Calculated properties

hybrid DFT (HSE06) predicts that Mg on Si's site next to Ti on Si's site in beta-Si3N4 in P63/m (net spin 0 μB at charge 0 and 1 μB at charge -1, in a metastable form at charge -1) has an acceptor ionization energy (1−/0) of 1.12 eV and an E_c − ε(1−/0) of 4.65 eV.
DFT (r2SCAN) predicts that the complex formed by substitutional B on the Ga site and a N self-interstitial (B_Ga–N_i) in wurtzite gallium(III) nitride in No. 186 (charge +2, Cs symmetry, atom: the defect's B, with 3 N as neighbours) has an on-site force constant along the stiffest axis (all other atoms fixed) of 43.1 eV/Å², an on-site IFC (intermediate axis, other atoms fixed) of 36.3 eV/Å² and an on-site force constant along the softest direction (all other atoms fixed) of 16.6 eV/Å².
hybrid DFT (HSE06) gives the complex formed by substitutional N on the O site and substitutional N on the O site (NO–NO) in alpha-quartz silicon dioxide (most stable configuration of each charge state) (remark: the supercell may bias an open shell's anisotropy; depends on the cell's size; not checked against measurements) a strain derivative of the defect formation energy, dE_f/dε, for biaxial tension in the (001) plane, q = +1, E_F at the VBM of 176 meV/%, a dE_f/dε for uniaxial stress ∥ [100] (ε > 0 in tension, q = +1, E_F = E_VBM, min. over orientations) of 13 meV/% and a max. dE_f/dε over orientations (uniaxial stress ∥ [100], tensile ε > 0, q = +1, E_F = E_VBM) of 171 meV/%.
HSE06 ΔSCF on r2SCAN geometries gives a Zn atom (neighbours O at 1.97, 2.00 and 2.00 Å; H at 1.57 Å; nearest metal Ga at 2.70 Å; 1.57 Å from the defect) at an O vacancy holding one H (charge -1; as H on metal; the missing O was bonded to 1 Ga and 3 Zn; nearest metals Zn at 1.7 Å, Ga at 1.7 Å, Zn at 1.8 Å, Zn at 2.1 Å and Zn at 3.7 Å) in amorphous ternary oxide containing gallium and zinc in a mole ratio of 1 to 1 (remark: not checked against measurements; a learned potential made the glass; it may ionize in a larger cell; metals trap two of the electrons; without the cell's charged background, about 0.2 eV higher per unit of positive charge) a zinc 2p core-level binding energy minus its mean value in the film without defects of -0.20 eV.